* cubic GaAs, As vacancy (V_As), net spin 0 μB at charge +1 and 1 μB at charge 0: r2SCAN (remark: one charge is never the lowest (negative U); this method missed its lab check) transition level above valence band (+1/0) 0.64 eV, transition level below conduction band (+1/0) 0.31 eV